Calculated properties

When an isolated sheet of Bi2AsSbSe3Te3 is calculated with DFT-r2SCAN (remark: doubtful: it includes the strain energy of another functional's geometry), the alloy formation energy referenced to the corresponding Bi3SbSe3Te3 and As3SbSe3Te3 sheets is 11.72 meV per atom.